| crystal | symmetry | functional | shear modulus [GPa] | Young's modulus [GPa] |
|---|---|---|---|---|
| Gd4Sb3 | I-43d | r2SCAN+rVV10 | 37 | 95 |
| Au<sub>7</sub>NiCa<sub>4</sub> | P1 | r2SCAN | 20 | 55 |
| Pd<sub>2</sub>LaGe<sub>2</sub> | I4/mmm | r2SCAN | 43 | 114 |
| Ti<sub>19</sub>N<sub>20</sub> | Pmmm | r2SCAN | 185 | 455 |
| CrScBiO<sub>7</sub> | P-3 | r2SCAN+rVV10 | 27 | 69 |
| Nb5Ge3 | I4/mcm | r2SCAN | 114 | 287 |
| Al<sub>2</sub>Ga<sub>2</sub>NbZr | C2/m | r2SCAN | 74 | 184 |
| Nb<sub>28</sub>Ba<sub>7</sub>O<sub>43</sub> | P2/m | r2SCAN | 108 | 274 |
| CoMnSb<sub>2</sub> | P-3m1 | r2SCAN | 54 | 135 |
| Ni<sub>4</sub>CuSr<sub>6</sub>O<sub>15</sub> | C2 | r2SCAN | 56 | 144 |
| Ba2FeWO8 | I-4 | r2SCAN | 23 | 61 |
| ZrAuIn | F-43m | r2SCAN | 56 | 145 |
| TiGdRbO<sub>4</sub> | P-42<sub>1</sub>m | r2SCAN | 42 | 108 |
| Mn3VON3 | R3m | r2SCAN | 49 | 131 |
| Nb<sub>8</sub>NaC<sub>6</sub>As<sub>4</sub> | P2/m | r2SCAN | 39 | 103 |
| MoSc<sub>2</sub>Si<sub>2</sub> | Immm | r2SCAN | 70 | 176 |